Calculations on calcium copper platinum germanide (Ca2Cu4PtGe3) [C222, no. 21] with DFT-PBEsol yield a mean density of states in a window of roughly ±0.4 eV centred on EF of 0.396 states/eV per atom.
With DFT-r2SCAN, we obtain for Ge substituting for C (next to 4 Ta and 2 W) in Ta2W3TiC6 [P4mm] (1 in 24) a mean density of states in a window of roughly ±0.4 eV centred on EF of 0.362 states/eV per atom.
Calculations on Sn substituting for Al (4-fold site) in SrAl [Cmcm] (1 in 16) with DFT-r2SCAN yield a mean density of states in a window of roughly ±0.4 eV centred on EF of 0.701 states/eV per atom.
With SG4, we obtain for a neutral B interstitial in Zr4IrGa [I422] (24-atom cell) a mean density of states in a window of roughly ±0.4 eV centred on EF of 1.020 states/eV per atom.